| Compound | Symmetry | Theory | Mean electron effective mass [electron masses] |
|---|---|---|---|
| copper aluminate spinel | - | HSE06 | 2.10 |
| CuP$_{10}$ | P$\bar{1}$ | r2SCAN+rVV10 | 0.61 |
| C10H10BaO8S2 | C2/c | r2SCAN+rVV10 | 3.70 |
| Ce$_5$Nb$_2$O$_{12}$ | C2/m | r2SCAN+U | 4.50 |
| CaO$_{12}$Pd$_3$Ti$_4$ | Im$\bar{3}$ | r²SCAN | 1.50 |
| C$_{16}$H$_{16}$ClNO$_3$S | P2$_1$ | r2SCAN+rVV10 | 16.00 |
| CdS$_2$O$_3$·2H$_2$O | P2$_1$/c | r2SCAN+rVV10 | 0.48 |
| AgGeTe3 | Cc | r2SCAN+rVV10 | 0.61 |
| INaO$_6$Pd | P312 | r²SCAN | 2.90 |
| Cd$_3$KO$_4$Rb | Cm | r²SCAN | 0.27 |
| FHfO$_4$V | C2/m | r²SCAN | 1.80 |
| K2GeI2Cl2 | I4/mmm | r2SCAN+rVV10 | 0.32 |
| NiSiF6 | R-3 | r2SCAN+U | 10.00 |
| Cu$_4$GeP$_8$ | I4$_1$/a | r²SCAN | 0.38 |
| K$_2$NpSe$_4$Y | P2/m | r2SCAN+rVV10 | 0.51 |
| K2SrNp2O7 | I4/mmm | r²SCAN | 2.40 |
| K2BiInBr6 | R3 | r2SCAN+rVV10 | 0.84 |
| PtIn6Si2O9 | Fm-3m | r²SCAN | 0.40 |
| K4Ce3ScS8 | R-3m | r2SCAN+rVV10 | 0.86 |
| CdI | P$\bar{3}$m1 | r2SCAN+rVV10 | 0.23 |
| CdCsPrTe$_3$ | Cmcm | r2SCAN+rVV10 | 0.59 |
| RbLiAg$_{2}$Cl$_{4}$ | No. 23 | r2SCAN+rVV10 | 0.50 |
| Ba4AsCl5 | Immm | r2SCAN+rVV10 | 0.54 |
| Au$_2$IRb$_3$ | I4/mmm | r²SCAN | 0.56 |